{"compound": "NaLiYScSeS3", "space_group": "R3m", "method": "Meep, on r2SCAN with the gap of HSE06", "extinction ratio of the wire-grid polarizer at 193 nm [dB]": 52.0, "transmittance of the wire-grid polarizer at 193 nm [%]": 27}
{"compound": "Ga₂Pd₆O₉", "space_group": "No. 22", "system": "gap: own, wavelength: 193, period: 100, width: 30, height: 150", "method": "Meep, on r2SCAN with the gap of VASP's r2SCAN", "extinction ratio of the wire-grid polarizer at 193 nm [dB]": 21.6, "transmittance of the wire-grid polarizer at 193 nm [%]": 27}